DFT results

## Sr₂PtSn₆ (P3̄m1, No. 164)
r2SCAN results
spectral width of the hyperbolic regime: 0.00 eV
avg. Im ε_inter for λ from 800 to 2500 nm: 40

## Ga₄Al₃ (P6₃/m, No. 176)
r2SCAN results
spectral width of the hyperbolic regime: 0.00 eV
avg. Im ε_inter for λ from 800 to 2500 nm: 107

## CuGe2Se4 (P-42m)
r2SCAN+rVV10 results
spectral width of the hyperbolic regime: 0.17 eV
avg. Im ε_inter for λ from 800 to 2500 nm: 3.0

## SrLa2Ag2 (P4/mbm)
r2SCAN results
spectral width of the hyperbolic regime: 0.00 eV
avg. Im ε_inter for λ from 800 to 2500 nm: 37

## GaBi (C2/m, No. 12)
r2SCAN+rVV10 results
spectral width of the hyperbolic regime: 0.00 eV
avg. Im ε_inter for λ from 800 to 2500 nm: 39

## Mg₃Pd₂In (P4/mmm, No. 123)
r2SCAN results
spectral width of the hyperbolic regime: 0.00 eV
avg. Im ε_inter for λ from 800 to 2500 nm: 38

## Zr₄ZnSnC₂ (P6̄m2, No. 187)
r2SCAN results
spectral width of the hyperbolic regime: 0.00 eV
avg. Im ε_inter for λ from 800 to 2500 nm: 34

## Zr₆PdAl (I4/mmm, No. 139)
r2SCAN results
spectral width of the hyperbolic regime: 0.00 eV
avg. Im ε_inter for λ from 800 to 2500 nm: 51

## Ba2Zn3Al5 (P-4m2)
r2SCAN results
spectral width of the hyperbolic regime: 0.00 eV
avg. Im ε_inter for λ from 800 to 2500 nm: 29

## Mg8Ag2Ga (Immm)
r2SCAN results
spectral width of the hyperbolic regime: 0.00 eV
avg. Im ε_inter for λ from 800 to 2500 nm: 39

## HfTiNbAu (P4mm, No. 99)
r2SCAN results
spectral width of the hyperbolic regime: 0.00 eV
avg. Im ε_inter for λ from 800 to 2500 nm: 39

## Sc₂Zn₄Al₃ (Cmce, No. 64)
r2SCAN results
spectral width of the hyperbolic regime: 0.00 eV
avg. Im ε_inter for λ from 800 to 2500 nm: 44

## Ti6Ni2N (C2/m)
r2SCAN results
spectral width of the hyperbolic regime: 0.00 eV
avg. Im ε_inter for λ from 800 to 2500 nm: 44

## Ni₇AlP₂ (I4/mmm, No. 139)
r2SCAN results
spectral width of the hyperbolic regime: 0.00 eV
avg. Im ε_inter for λ from 800 to 2500 nm: 41

## Y₃ZrIr₄ (P4/mmm, No. 123)
r2SCAN results
spectral width of the hyperbolic regime: 0.00 eV
avg. Im ε_inter for λ from 800 to 2500 nm: 44

## Ta₅W₄Au (P4/mmm, No. 123)
r2SCAN results
spectral width of the hyperbolic regime: 0.00 eV
avg. Im ε_inter for λ from 800 to 2500 nm: 50

## K8PbTe6 (I-42m)
r2SCAN+rVV10 results
spectral width of the hyperbolic regime: 1.34 eV
avg. Im ε_inter for λ from 800 to 2500 nm: 0.49

## NaYCu2Sb2 (P-3m1)
r2SCAN results
spectral width of the hyperbolic regime: 0.34 eV
avg. Im ε_inter for λ from 800 to 2500 nm: 4.3

## Mg4In5Bi (Pmmm)
r2SCAN results
spectral width of the hyperbolic regime: 0.00 eV
avg. Im ε_inter for λ from 800 to 2500 nm: 76

## Sc₈PSe₃S₃ (R3̄m, No. 166)
r2SCAN results
spectral width of the hyperbolic regime: 0.00 eV
avg. Im ε_inter for λ from 800 to 2500 nm: 26

## Ba₄Zn₄N (I4/mmm, No. 139)
r2SCAN results
spectral width of the hyperbolic regime: 0.00 eV
avg. Im ε_inter for λ from 800 to 2500 nm: 14

## Mg6CuAg (I4/mmm)
r2SCAN results
spectral width of the hyperbolic regime: 0.00 eV
avg. Im ε_inter for λ from 800 to 2500 nm: 42

## Sr₂Pt₃AgSi₄ (P4̄m2, No. 115)
r2SCAN results
spectral width of the hyperbolic regime: 0.00 eV
avg. Im ε_inter for λ from 800 to 2500 nm: 40

## ScMnNiP2 (I-4m2)
r2SCAN results
spectral width of the hyperbolic regime: 0.00 eV
avg. Im ε_inter for λ from 800 to 2500 nm: 35

## Y₂Ni₄CuAs₃ (P4̄m2, No. 115)
r2SCAN results
spectral width of the hyperbolic regime: 0.00 eV
avg. Im ε_inter for λ from 800 to 2500 nm: 32

## La₃Mg₂Al₇ (R3̄m, No. 166)
r2SCAN results
spectral width of the hyperbolic regime: 0.00 eV
avg. Im ε_inter for λ from 800 to 2500 nm: 54

## CaPd₅Ge₂ (Immm, No. 71)
r2SCAN results
spectral width of the hyperbolic regime: 0.00 eV
avg. Im ε_inter for λ from 800 to 2500 nm: 36

## La₈Au₂In (C2/m, No. 12)
r2SCAN results
spectral width of the hyperbolic regime: 0.00 eV
avg. Im ε_inter for λ from 800 to 2500 nm: 52

## Mg₁₄NiBi (P6̄m2, No. 187)
r2SCAN results
spectral width of the hyperbolic regime: 0.00 eV
avg. Im ε_inter for λ from 800 to 2500 nm: 69

## Hf4AuInN2 (P-6m2)
r2SCAN results
spectral width of the hyperbolic regime: 0.00 eV
avg. Im ε_inter for λ from 800 to 2500 nm: 31

## Cu₃Sn₄ (R3̄m, No. 166)
r2SCAN results
spectral width of the hyperbolic regime: 0.00 eV
avg. Im ε_inter for λ from 800 to 2500 nm: 58

## TiPd3Zn (C2/c)
r2SCAN results
spectral width of the hyperbolic regime: 0.00 eV
avg. Im ε_inter for λ from 800 to 2500 nm: 42